Calculated properties

TM predicts that TaAs [#109] has a calculated gap between filled and empty levels of 0.000 eV.